[ωB97M-V//ωB97X-D3(BJ) (ωB97X-V for some structures)] gas-phase ligand exchange Ru(acac)2(CO)2 + SiH2I2 → Ru(acac)I(CO)2 + SiH2IOC(CH3)(CHC(CH3)(O)), acac: acetylacetonate: Eckart tunneling coefficient of the highest-lying transition state at 100 °C = 1, Eckart tunneling coefficient of the highest-lying transition state at 200 °C = 1, Eckart tunneling coefficient of the highest-lying transition state at 300 °C = 1, Eckart tunneling coefficient of the highest-lying transition state at 400 °C = 1